Simulation summary

| crystal | symmetry | functional | remark | maximum zone-center phonon frequency (no LO-TO splitting) [cm-1] |
|---|---|---|---|---|
| InSb3S6 | #11 | PET-OMAD-S+D3(BJ) (machine-learned potential) | without LO-TO splitting | 322 |